Calculated properties

Task: estimate the r2SCAN result for Bi1 Er2 Li3 S6 in C2/m (remark: 4f levels left out).
Answer: calculated SOC-corrected band gap 2.47 eV and calculated direct band gap with SOC 2.57 eV

Q: What does r2SCAN+rVV10 give for SrIn2PaCl8 in Pmmm?
A: The calculated SOC-corrected band gap is 0.76 eV.

Q: What does r2SCAN+rVV10 give for K3Np2PuS6 in C2/m?
A: The calculated SOC-corrected band gap is 0.53 eV.

Task: estimate the r2SCAN result for Cr1 La1 O6 Pu1 in P-31c.
Answer: calculated SOC-corrected band gap 0.36 eV

Task: estimate the HSE06 result for Bi2 Li3 Se6 Tm1 in C2/m (remark: 4f levels left out).
Answer: calculated SOC-corrected band gap 1.55 eV and calculated direct band gap with SOC 1.94 eV

Task: estimate the HSE06 result for K3PrBi2Se6 in C2/m (remark: 4f levels left out).
Answer: calculated SOC-corrected band gap 2.02 eV and calculated direct band gap with SOC 2.10 eV

Q: What does r2SCAN give for TlPuV2O8 in C2/m?
A: The calculated SOC-corrected band gap is 1.23 eV.

Task: estimate the HSE06 result for Pb1 Se4 Tm2 in Pnma (remark: 4f levels left out).
Answer: calculated SOC-corrected band gap 2.13 eV and calculated direct band gap with SOC 2.34 eV

Q: What does HSE06 give for a random alloy of CdSnxSi1−xAs2 (x = 0.35) in I-42d?
A: The calculated SOC-corrected band gap is 0.94 eV.